Computed values

a single Ru adatom on Ta(110) under 3% of biaxial compression | r2SCAN+rVV10 | shortest interatomic distance to Ta at the top of the lowest hopping barrier: 2.37 angstrom | transition-state height above the clean surface's topmost atom, for the lowest-barrier hop: 1.77 angstrom | q_Bader at the saddle point of the easiest hop: -0.88 e | unsigned Hirshfeld spin moment of the adatom in the transition state for the easiest hop: 0.00 Bohr magnetons